First-principles data

Task: estimate the r²SCAN result for tetragonal ordered CdTe0.5Se0.5 (space group P-4m2, #115).
Answer: ε∞ (r2SCAN) 7.15

Q: What does G₀W₀@r2SCAN give for olivine-type calcium orthogermanate?
A: The calculated G₀W₀ gap is 6.49 eV.